Task: estimate the SG4 result for AgSbTe (space group No. 12).
Answer: volume 26 Å³/atom

Task: estimate the LDA result for Cu₂ZnCl₄ (copper zinc chloride) (space group No. 111).
Answer: volume 20 Å³/atom

Task: estimate the HSE06 result for SrVO2 (space group R-3m) (remark: not the ground state).
Answer: volume 13 Å³/atom

Task: estimate the LDA result for GaAl6P6As (space group R3m).
Answer: volume 20 Å³/atom

Task: estimate the r2SCAN+D3(BJ)-ATM result for Cs₂Ba₂BiSb (cesium barium bismuth antimonide) (space group No. 115).
Answer: volume 53 Å³/atom

Q: What does HSEsol+SOC give for NaScAg₂Cl₆ (sodium scandium silver chloride) (space group No. 146)?
A: The volume is 23 Å³/atom.

Q: What does GFN1-xTB (tight binding) give for In₄As₂PSb (space group No. 82) (+1% isotropic strain within the (001) plane)?
A: The volume is 29 Å³/atom.

Q: What does r2SCAN give for MgCaSrPAs (space group No. 36) (pressurized to 1 GPa)?
A: The volume is 25 Å³/atom.